Simulation summary

crystal, case, method, remark, dTS(H–O) of the bond formed in the reaction [angstrom], dTS(Ru–H) of the bond formed in the reaction [angstrom], transition-state distance of the cleaved H-H bond [angstrom], Ru-O interatomic distance at the TS geometry (shorter of two bonds broken in the reaction) [angstrom], ruthenium–oxygen distance in the transition state for the longer of the two such bonds broken in the reaction [angstrom], lower limit of the transition-state imaginary frequency [1/cm]
"TiN(111), with a full layer of O in the places of the next N, and H on one O in three, carrying the product of O-H* + Ru(acac)2(CO)2 → O-Ru(acac)(CO)2* + Hacac", "reaction Ru(acac)(CO)2* + H2 → RuH(CO)2* + Hacac, 1.62 nm² supercell", r2SCAN+rVV10, the precursor's own reaction is doubtful, 1.25, 1.68, 1.11, 2.10, 2.30, 1323